Computed values

a proton bonded to O at the 180° domain wall on (010) in polar orthorhombic (Pca2₁) HfO$_{2}$ (with the tetragonal pattern reversed and the polar layers in register, which is locally Pbca, charge +1, defect at (0.25, 0.75, 0.25) of the non-polar parent's cell, 3-fold O site, one defect per 53 Å² of wall, wall moving with oxygen crossing the cation plane) was studied in HSE06 on r²SCAN+rVV10 geometries (remark: not checked against measurements), where its E$_{b}$ of the pristine domain wall (same wall area) equals 0.930 eV. Y substituting for Zr at the 180° domain wall on (100) in ferroelectric orthorhombic (Pca2_1) ZrO$_{2}$ (with the tetragonal pattern kept and the polar layers in register, charge -1, defect at (0, 0, 0) of the non-polar parent's cell, one defect per 51 Å² of wall, wall moving with oxygen staying in its cation tetrahedron) was studied in HSE06 on r²SCAN+rVV10 geometries (remark: not checked against measurements; depends on the cell's width), where its E$_{b}$ of the pristine domain wall (same wall area) equals 0.210 eV. N in place of O at the 180° domain wall on (100) in polar orthorhombic (Pca21) ZrO2 (with the tetragonal pattern reversed and the polar layers in register, charge -1, defect at (0.25, 0.25, 0.25) of the non-polar parent's cell, 4-fold O site, one defect per 51 Å² of wall, wall moving with oxygen crossing the cation plane) was studied in r²SCAN on r²SCAN+rVV10 geometries (remark: not checked against measurements), where its E$_{b}$ of the pristine domain wall (same wall area) equals 0.071 eV. Within PBEsol on r²SCAN+rVV10 geometries, Si in place of Ga at the 180° domain wall on (21-30) in wurtzite GaN (an IDB* with a kink every 2½ cells, whose step moves those kinks, charge +1, one defect per 87 Å² of wall) (remark: not checked against measurements) is found to have an E$_{b}$ of the pristine domain wall (same wall area) of 1.095 eV. Within HSE06 on r²SCAN+rVV10 geometries, Ga substituting for Zn at the 180° domain wall on (11-20) in wurtzite ZnO (the armchair inversion boundary, charge +1, one defect per 116 Å² of wall, wall moving held flat) (remark: not checked against measurements) is found to have an E$_{b}$ of the pristine domain wall (same wall area) of 0.965 eV. Ce in place of Al at the 180° domain wall on (10-10) in wurtzite AlN (the zigzag inversion boundary IDB*, charge +1, one defect per 93 Å² of wall, wall moving held flat) was studied in PBEsol on r²SCAN+rVV10 geometries (remark: not checked against measurements), where its E$_{b}$ of the pristine domain wall (same wall area) equals 2.868 eV. Gd substituting for Hf at the 180° domain wall on (100) in ferroelectric orthorhombic (Pca2_1) HfO$_{2}$ (with the tetragonal pattern reversed and the polar layers in register, charge -1, defect at (0, 0, 0) of the non-polar parent's cell, one defect per 51 Å² of wall, wall moving with oxygen crossing the cation plane) was studied in PBEsol on r²SCAN+rVV10 geometries (remark: not checked against measurements), where its E$_{b}$ of the pristine domain wall (same wall area) equals 0.103 eV. La substituting for Zr at the 180° domain wall on (010) in ferroelectric orthorhombic (Pca2_1) ZrO$_{2}$ (with the tetragonal pattern reversed and the polar layers in register, which is locally Pbca, charge -1, defect at (0, 0, 0) of the non-polar parent's cell, one defect per 54 Å² of wall, wall moving with oxygen crossing the cation plane) was studied in PBEsol on r²SCAN+rVV10 geometries (remark: not checked against measurements), where its E$_{b}$ of the pristine domain wall (same wall area) equals 0.650 eV. Within HSE06 on r²SCAN+rVV10 geometries, (Al_Hf, V_O) defect pair at the 180° domain wall parallel to (110) in the polar orthorhombic Pca2₁ phase of HfO$_{2}$ (with the tetragonal pattern reversed and the polar layers in register, charge +1, defect at (0, 0, 0) and (0.25, -0.25, 0.25) of the non-polar parent's cell, 3-fold O site, one defect per 73 Å² of wall, wall moving with oxygen crossing the cation plane) (remark: not checked against measurements; depends on the cell's width) is found to have an E$_{b}$ of the pristine domain wall (same wall area) of 0.308 eV. Within r²SCAN+rVV10, (La_Hf, V_O) defect pair at the 180° domain wall parallel to (010) in the polar orthorhombic Pca2₁ phase of Hf$_{0.5}$Zr$_{0.5}$O$_{2}$ (with the tetragonal pattern reversed and the polar layers in register, which is locally Pbca, cations ordered in planes that alternate along c, charge +1, defect at (0, 0, 0) and (-0.25, -0.25, 0.25) of the non-polar parent's cell, 3-fold O site, one defect per 53 Å² of wall, wall moving with oxygen crossing the cation plane) (remark: not checked against measurements) is found to have an E$_{b}$ of the pristine domain wall (same wall area) of 0.743 eV. Within LDA on r²SCAN+rVV10 geometries, a vacancy of O at the 180° domain wall on (010) in polar orthorhombic (Pca21) HfO2 (with the tetragonal pattern reversed and the polar layers in register, which is locally Pbca, charge +2, defect at (0.25, 0.25, 0.25) of the non-polar parent's cell, 4-fold O site, one defect per 53 Å² of wall, wall moving with oxygen staying in its cation tetrahedron) (remark: not checked against measurements) is found to have an E$_{b}$ of the pristine domain wall (same wall area) of 1.975 eV. Within r²SCAN on r²SCAN+rVV10 geometries, scandium replacing aluminum paired with a vacancy of nitrogen at the 180-degree domain wall on (10-10) in wurtzite AlN (the zigzag inversion boundary IDB*, charge +1, defect at (0.333, 0.667, 0) and (-0.333, 0.333, 0) of the non-polar parent's cell, one defect per 185 Å² of wall, wall moving held flat) (remark: not checked against measurements) is found to have an E$_{b}$ of the pristine domain wall (same wall area) of 6.017 eV.